Simulation summary

Within DFT-HSE06, interstitial W in monoclinic HfO2 in P21/c (charge -3, spin 1/2, about C1 symmetry, nucleus: O with 4 Hf at 2.18 to 2.29 Å and 1 W at 2.23 Å, 2.23 Å from the atom with the most spin) (remark: this charge is never the stable one) is found to have a local p-channel spin population (PAW-sphere projection) of 0.016 electrons.
Nb-substituted orthorhombic Pca2_1 ZrO2 (Nb on 12.5% of cation sites) compensated by vacancies on 3.12% of cation sites (zero external stress, one Zr27Nb4O64 SQS supercell, one domain, index 1 for the long axis and 3 for the polar axis, pointing along P relative to fluorite) was studied in DFT-PBEsol (remark: not checked against measurements), where its piezoelectric constant e33 equals -2.15 C/m², its piezoelectric constant e31 equals -2.63 C/m², its piezoelectric constant e32 equals -2.60 C/m², its piezoelectric constant e15 equals -0.36 C/m² and its piezoelectric constant e24 equals 0.47 C/m².
the isolated neutral Ge–Se diatomic system (lowest-energy state found, μ > 0 for Se(δ+) polarity) was studied in scalar-relativistic r2SCAN, where its electric dipole moment μ(r = 2 Å) equals -1.15 D.
Within r2SCAN+rVV10 with PBEsol's Born charges and ε∞, perovskite SrTiO3 with 1 Ba for Sr in 4 formula units ((111) film clamped to the lattice of SrRuO3, space group Pm, pseudocubic axes a ≤ b ≤ c, single domain at 0 K and fixed strain) (remark: this method missed its lab check; functionals disagree on how polar it is; for one orientation of the dopants; seems to include a switch that may be irreversible; the cell is polar, so this may be a frozen ferroelectric's response; omits the quantum motion that keeps real SrTiO3 non-polar) is found to have an effective out-of-plane k value over ±1 MV/cm of 332, a through-thickness polarization induced by a 1 MV/cm field (polarity with the weaker response) of 8.06 μC/cm2 and an out-of-plane energy storage density at 1 MV/cm (stiffer polarity) of 3.61 J/cm³.